[DFT (LDA)] AlZn₂LiSe₄ (I4̄): electron effective mass = 0.16 m_e
[DFT (r2SCAN)] Ti₂LaCsO₆ (C2/m) (remark: doubtful): electron effective mass = 2.25 m_e
[GLLB-SC] Hg₂Mg₂S₃Se (P3m1): electron effective mass = 0.14 m_e
[DFT-PBEsol] CdZnLi₂Rb₂Se₄ (C222): electron effective mass = 0.18 m_e
[r2SCAN+D3(BJ)] Ba2SnO4 (Pbam): electron effective mass = 0.41 m_e
[DFT (r2SCAN)] SnCdLi₂Te₄ (I4̄): electron effective mass = 0.48 m_e
[DFT (r2SCAN)] NbAlO₄ (Cmmm): electron effective mass = 0.92 m_e
[PBEsol+D3(BJ)] ZnSrO₂ (R3̄m): electron effective mass = 0.51 m_e
[mBJ] Y2BiSbO8 (Cmmm): electron effective mass = 0.43 m_e
[DFT (r2SCAN)] Al5P3As2 (I-4m2) (remark: doubtful): electron effective mass = 0.37 m_e
[DFT (LDA)] In₂S₂BrI (Cm): electron effective mass = 0.19 m_e
[r2SCAN+rVV10] Mg3Mn2HgTe6 (P3m1) (remark: not the ground state): electron effective mass = 0.17 m_e
[DFT-PBEsol] Zn₂Mg₂Na₄Sb₃As (Fmm2): electron effective mass = 0.07 m_e
[BEEF-vdW] MgCdHg3S5 (R3m) (remark: doubtful: the gap is so narrow that the bands may be inverted): electron effective mass = 0.05 m_e
[AM05] HfLi₂Br₂I₄ (C2/m) (remark: doubtful): electron effective mass = 1.19 m_e
[DFT (LDA)] PbBi₂CdO₆ (R3): electron effective mass = 2.06 m_e
[rVV10] PN₂F₅ (P1): electron effective mass = 2.14 m_e
[r2SCAN+D4] Au2GaBS4 (I-4): electron effective mass = 0.16 m_e
[DFT-PBEsol] Zn₃PbTeS₃ (Pm): electron effective mass = 0.35 m_e
[DFT (r2SCAN)] InAlB₂PAs₃ (Cm): electron effective mass = 0.26 m_e
[DFT (r2SCAN)] Sr₂SeH₂ (I4/mmm): electron effective mass = 0.45 m_e
[DFT (LDA)] Ra3Sr3S5O (Cm) (remark: doubtful): electron effective mass = 0.45 m_e
[r2SCAN+D3(BJ)-ATM] La₂BaO₄ (Fd3̄m): electron effective mass = 0.52 m_e
[DFT-PBEsol] Nb₂AlLuO₈ (Cm): electron effective mass = 1.22 m_e
[r2SCAN-L] NaAg3Cl3Br (P4/mmm): electron effective mass = 0.29 m_e
[TASK] AuAlS2 (C2): electron effective mass = 0.34 m_e
[DFT (r2SCAN)] TaCsO₃ (R3̄): electron effective mass = 0.98 m_e
[DFT (r2SCAN)] Ge5S2Se2Te (R3m): electron effective mass = 0.25 m_e
[AM05] MgSiO₃ (C2/m): electron effective mass = 0.44 m_e
[r2SCAN-L] PbSrSe₂ (P4/mmm): electron effective mass = 0.18 m_e
[DFT (r2SCAN)] GaIn₂P₃ (R3): electron effective mass = 0.11 m_e
[DFT-PBEsol] RuInNaH₆ (P312): electron effective mass = 0.65 m_e